According to HSE06 hybrid DFT, a (110) slab of Co₂O₇P₂ (C2/m) (film thickness 15.0 Å) has a largest atomic spin magnetic moment of 2.735 Bohr magnetons. According to HSE06 hybrid DFT, a (112̄0) slab of Al₂EuGe₂ (P3̄m1) (film thickness 4.2 Å) has a largest atomic spin magnetic moment of 6.958 Bohr magnetons.